Computed values

compound & symmetry & functional & bulk modulus K [GPa] & measured \\
\hline
Al2GaLa2Ge & P-6m2, #187 & PBEsol & 74 & - \\
ZnSe & Cmc21, #36 & r2SCAN & 65 & ZnSe (cubic, F-43m): bulk modulus = 59.5 GPa (single crystal, 298 K, from single-crystal elastic constants at constant E) \\